We ran r2SCAN+rVV10//rev-vdW-DF2 on the reaction Rh(acac)3* + O* → Rh(CH3C(O)CHC(CH2)O)(acac)2* + OH* on Rh(211) (acac: acetylacetonate) (remark: this method puts whole depositions too far uphill; the slab's lower magnetic state isn't used) and found that its energy of reaction with all species adsorbed separately is -2.25 eV.
We ran rev-vdW-DF2 on Ta(HBr)(NH)Br3* decomposition to Ta(NH)Br3* and HBr* over the N-terminated (10-11) facet of epsilon-TaN (remark: this method puts whole depositions too far uphill) and found that its energy of reaction with all species adsorbed separately is -1.04 eV.
When B on N's site in Ta3N5 (Cmcm) (on the 4c site with 4 Ta neighbours at a mean 2.14 Å) is calculated with DD-RSH-CAM (remark: an unsure finite-size correction), the PL FWHM (300 K, hole capture, initial charge +5) is 0.52 eV.
When adsorbed SiH4 on Si(111):H with every surface Si site bearing one H (coverage 0.87 × 10¹⁴ cm⁻², molecular state) is calculated with rev-vdW-DF2//r2SCAN+rVV10 (remark: not checked against measurements), the adsorbate binding energy Eb (more negative = stronger binding) is -0.14 eV.
We ran ωB97X-D3(BJ) on gaseous SeH(NEtMe)⁺ (doublet, cation of: (ethylmethylamido)hydridoselenium) (remark: the ion is at best metastable) and found that its zero-point vibrational energy (ZPVE) is 3.250 eV.
When the dissociative (e,2e) ionization of gas-phase SnO(OH)2 to OH⁺ and neutral SnO(OH) is calculated with PBE0-D3(BJ)//ωB97X-D3(BJ) (remark: not checked against measurements), the 0 K thermochemical threshold energy is 15.74 eV.
We ran hybrid DFT (HSE06) on Cr on Hf's site in monoclinic HfO2 (P21/c) (charge -2, spin 2, about C1 symmetry, nucleus: O with 2 Hf at 1.95 to 1.96 Å, 2.61 Å from the atom with the most spin) and found that its principal component of A(¹⁷O) with the smallest absolute value is -3.96 MHz, its oxygen-17 hyperfine interaction tensor eigenvalue with the middle absolute value is -4.03 MHz, its ¹⁷O principal hyperfine coupling constant (largest in magnitude) is -6.95 MHz and its A_iso^core(¹⁷O) is 0.42 MHz.
We ran HSE06 on r2SCAN+rVV10 geometries on B-doped rocksalt Ga0.75Sc0.25N with 4.17% of the cation sites substituted (fully relaxed, single Ga34Sc12B2N48 SQS) (remark: the same calculation in r2SCAN+rVV10 missed its lab check) and found that its energy relative to the wurtzite phase is 505.3 meV per formula unit.
When gaseous OsI4⁻ (quartet, anion of: osmium tetraiodide) is calculated with ωB97X-D3(BJ), the Hirshfeld partial charge on osmium is 0.04 e, the Hirshfeld atomic charge of each I is -0.26 e, the Hirshfeld spin population on the Os atom is 2.35 and the Hirshfeld spin density on each iodine atom is 0.16.
When Ba7Al4Ge9 (Fmm2) (r2SCAN structure, axes c < a < b) is calculated with LAK, the ballistic conductance per unit area across the (111) plane is 0.137 ×10¹⁵ S/m².
When a free-standing (0001) film of 7 cation layers cut from wurtzite (P63mc) GaN (bare) is calculated with r2SCAN on r2SCAN+rVV10 geometries (remark: not checked against measurements; unsure, as the film's gap is nearly or fully closed in r2SCAN+rVV10; includes the effect of the field from its faces' net charge), the slab energy in excess of the bulk crystal divided by the total area of both surfaces is 3.325 J/m^2 and the ΔE vs. bulk WZ (P63mc) is 520.8 meV per cation.
When an unsupported MgO(210) film (NaCl structure, Fm-3m, 9 cation layers) (without adsorbed species) is calculated with HSE06 on r2SCAN+rVV10 geometries (remark: not checked against measurements), the surface energy (mean of both faces) is 1.7 J/m^2, the energy relative to the bulk rock salt (Fm-3m) phase is 470.6 meV per cation and the abs. face-to-face vacuum-level offset is 0.00 eV.
When the gas-phase dissociation AsCl2(NEtMe) → AsCl(NEtMe) + Cl is calculated with CCSD(T)//ωB97X-D3(BJ) (remark: not checked against measurements), the 0 K bond dissociation energy is 3.32 eV.
When the reaction Cu(hfac)* + H* → Cu* + Hhfac* on Al-terminated θ-CuAl2(001) (Hhfac: hexafluoroacetylacetone (enol), hfac: hexafluoroacetylacetonate) is calculated with rev-vdW-DF2 (remark: this method puts whole depositions too far uphill; the surface itself rearranges), the energy of reaction with all species adsorbed separately is 0.34 eV.
When the reaction SiH2* → SiH* + H* (decomposition of an adsorbed fragment; the group's H moves to a surface Ge atom that is bonded to its site) bridging neighbouring atoms of two dimers in one row (Ge and Ge) on otherwise clean Ge(001)-2×1 at ε∥ = −1.5% (surface supercell of 2.48 nm²) is calculated with r2SCAN+rVV10, the H-Ge bond length of the newly formed bond in the product is 1.54 Å.
When InGaZnO4 (amorphous, OH-terminated, rearranged) with Cl substituted for OH at an areal density of 3.4 nm⁻² (cell area 1.16 nm²) is calculated with r2SCAN+rVV10 (remark: a rebuilt layer, which a real surface needn't reach; one patch of a glass that a learned potential made), the mean net atomic charge (Bader) before modification, surface In that gains 1 added Cl neighbors is 1.98 e, the final-state mean Bader charge of surface indium bonded to 1 added Cl is 1.93 e, the starting mean length of the surviving In–O back bonds at surface In to which 1 added Cl will be bonded is 2.201 Å and the average length of the unbroken In–O back bonds after surface modification, for surface In atoms with 1 added Cl attached is 2.135 Å.
When an isolated pair of neutral B and Ir atoms (lowest electronic state found, spin-unrestricted) is calculated with scalar-relativistic LDA (remark: unlike r2SCAN's), the 2M_S at R = 1.5 Å is 0.00.
When In-doped rocksalt Al0.83Sc0.17N with 16.7% of the cation sites substituted (fully relaxed, single Al32Sc8In8N48 SQS) is calculated with DFT (LDA) (remark: the same calculation in r2SCAN+rVV10 missed its lab check), the energy relative to the wurtzite phase is 228.1 meV per formula unit.
We ran transition-state theory on optB88-vdW//r2SCAN+rVV10 on Mo(C6H6)2 adsorbed on a full inhibitor layer of acetylacetone (enol) (bound by Hacac + OH* → C5H7O2* + H2O; 3.6 per nm²), less one molecule per cell, on a-Al2O3 with an OH site density of 7.2 sites/nm² (supercell area of 1.11 nm²) (remark: not checked against measurements; a structure isn't fully relaxed; one patch of a glass that a learned potential made; the slab has a lower form; with estimated vibrations) and found that its Arrhenius activation energy for molecular desorption (250 °C) is 0.60 eV, its log10 of the rate coefficient for molecular desorption in s⁻¹ at 150 °C is 9.2, its log10 of the rate coefficient for molecular desorption in s⁻¹ at 250 °C is 10.6 and its log10 of the rate coefficient for molecular desorption in s⁻¹ at 350 °C is 11.5.
When a C atom (bonded to 3 C and Ir) of gaseous (1,3-cyclohexadiene)(methylcyclopentadienyl)iridium (Ir(MeCp)(chd)) (isolated-molecule calculation) is calculated with r2SCAN+rVV10, the shortest C–C bond length is 1.43 Å, the max. C-C bond distance is 1.49 Å and the length of the C–Ir bond is 2.21 Å.
When a 5-layer stack of BN in Ab Bc Ca Ab Bc stacking (sites lettered from the bottom, anions in capitals) is calculated with HSE06 on r2SCAN+rVV10 geometries (remark: not checked against measurements), the valence-band maximum (VBM) at K vs. vacuum above the slab is -6.160 eV, the contribution of layer 1 from the bottom to the valence band maximum is 100 %, the contribution of layer 2 from the bottom to the valence band maximum is 0.00 %, the contribution of layer 3 from the bottom to the valence band maximum is 0.00 %, the contribution of layer 4 from the bottom to the valence band maximum is 0.00 % and the contribution of layer 5 from the bottom to the valence band maximum is 0.00 %.
We ran HSE06 ΔSCF on r2SCAN geometries on a complex of a Sn atom occupying a Zn lattice site and a vacant O site in zinc oxide ZnO (charge +2, atom: O with 3 Zn at 2.03 to 2.04 Å and 1 Sn at 2.06 Å, 2.1 Å from the defect) (remark: such values missed their lab check) and found that its ΔBE(O 1s) vs. defect-free bulk is 1.22 eV.
We ran hybrid DFT (HSE06) on an Er atom occupying a Zr lattice site in hafnium zirconium oxide HfZrO4 (P-1) (atomically ordered alloy) (remark: not checked against measurements) and found that its highest stable charge q is 1 e and its lowest thermodynamically stable charge state is -1 e.
When the reaction [C4H9S]* + Hf(MeCp)2Me(OMe) → Me* + [C4H9S]Hf(MeCp)2(OMe) (Hf(MeCp)2Me(OMe) = methoxo(methyl)bis(methylcyclopentadienyl)hafnium) at a full inhibitor layer of butanethiol (bound by BuSH → C4H9S* + ½ H2; 6.1 per nm²), less one molecule per cell, on clean (111) facet of Cu (in-plane cell area 1.48 nm², pressure of the gas 10 Pa) is calculated with transition-state theory on rev-vdW-DF2//r2SCAN+rVV10 (remark: not checked against measurements; from a constrained structure, not a true saddle; with estimated vibrations), the log10 of the rate constant from the adsorbed state in s⁻¹ at 250 °C is -30.3.
We ran optB88-vdW//r2SCAN+rVV10 on the reaction Ru(chd)(CO)3 → Ru(chd)(CO)2* + CO* (Ru(chd)(CO)3 = tricarbonyl(1,3-cyclohexadiene)ruthenium) at a full inhibitor layer of 3-hexyne (bound by hexyne → C6H9* + ½ H2; 3.2 per nm²), less one molecule per cell, on clean (0001) facet of Ru (supercell area of 1.57 nm²) (remark: not checked against measurements; other bonds change too; the inhibitors move aside, over an unknown barrier; the top may be a constrained point on the way into the layer) and found that its apparent activation energy relative to the separated reactants is -0.02 eV and its ΔETS, inhibited minus uninhibited surface, each at its best site is 3.21 eV.
When CHNH2* -> CHNH* + H* on δ-Ni2Si(100) with Ni termination, in the b < a < c setting is calculated with rev-vdW-DF2 (remark: not checked against measurements), the energy of reaction with all species adsorbed separately is -0.14 eV.
We ran HSE06+rVV10 on r2SCAN+rVV10 geometries on Ti adatom on free-standing graphene with a divacancy (remark: not checked against measurements; leaving the opening costs more) and found that its permeation barrier across the sheet, referenced to the landing site is 1.17 eV.
We ran HSE06 on r2SCAN geometries on an O atom (bonded to 3 In and 1 Zn; 3.31 Å from the defect) at interstitial H (charge -1; as H on metal; nearest metals Zn at 1.7 Å, Zn at 1.7 Å, Zn at 1.8 Å, Zn at 2.8 Å and In at 3.2 Å) in amorphous In-Zn oxide (In:Zn = 1:2) (remark: such values missed their lab check; a learned potential made the glass; it may ionize in a larger cell; usually not the lowest form at this charge) and found that its ¹⁷O quadrupolar coupling constant C_Q is 2.45 MHz.
When an In atom (bonded to 4 O; 3.43 Å from the defect) at an O vacancy holding one H (charge -1; as H on metal; the missing O was bonded to 2 In and 2 Zn; nearest metals Zn at 1.8 Å, In at 2.0 Å, Zn at 2.3 Å, In at 2.7 Å and In at 3.7 Å) in a-In–Ga–Zn–O with cation ratio In:Ga:Zn = 5:1:6 is calculated with HSE06 on r2SCAN geometries (remark: such values missed their lab check, which had only other elements; a learned potential made the glass; it may ionize in a larger cell; metals trap two of the electrons, and in HSE06 such forms are almost never as stable as charge +1; the sign means little, as η is near 1), the C_Q (e²qQ/h) of ¹¹⁵In is -242 MHz.
When a Ga atom (neighbours O at 1.84, 1.90, 1.91 and 2.18 Å; nearest metal Ga at 2.69 Å; 1.83 Å from the defect) with the most spin in its sphere at an O vacancy (charge +1; the missing O was bonded to 3 Ga; nearest metals Ga at 1.2 Å, Ga at 1.8 Å, Ga at 3.3 Å, Ga at 3.6 Å and Ga at 3.6 Å) in amorphous indium gallium oxide with an atomic In:Ga ratio of 1:5 is calculated with LAK on r2SCAN geometries (remark: not checked against measurements; a learned potential made the glass; the isotropic part lacks core polarization; this form is never the stable one in HSE06), the Fermi contact term of the ⁶⁹Ga nucleus is 1655 MHz, the ⁶⁹Ga hyperfine tensor eigenvalue closest to zero is 1605 MHz, the principal ⁶⁹Ga hyperfine coupling constant of intermediate magnitude is 1608 MHz and the gallium-69 principal hyperfine parameter A of largest magnitude is 1752 MHz.
We ran DFT-PBEsol on Sb on an interfacial Si site (coincidence interface, Si-terminated CoSi2(111) / β-Si3N4(0001)) (0.49 nm² of interface per solute atom, surface cell ratio 4:1, relative rotation 0°, residual Si3N4 strain -1.2% / -1.2%) (remark: the same calculation in r2SCAN missed its lab check; an idealized interface, with no sites tried inside the Si3N4; the fracture surfaces are metastable) and found that its Rice-Wang change in work of separation per solute atom, solute on the CoSi2 fracture surface (negative if embrittling) is -2.05 eV.
We ran PBE0-D3(BJ)//ωB97X-D3(BJ) on the gas-phase dissociative electron attachment e⁻ + PMe2(NHtBu) → PMe2 + NHtBu⁻ (remark: not checked against measurements) and found that its 0 K thermochemical threshold energy is 2.49 eV.